Q: What does HSE06 hybrid DFT give for InN14P8 (space group Imm2)?
A: The theoretical density is 3.14 g/cc and the decomposition energy ΔE_d (compound minus competing phases) is -1 meV per atom.

Task: estimate the r2SCAN meta-GGA result for FePd3 (space group P63/mmc).
Answer: theoretical density 10.82 g/cc, decomposition energy ΔE_d (compound minus competing phases) 10 meV per atom, crystal binding energy relative to isolated atoms 4.39 eV per atom and D(E_F) 0.45 per eV per atom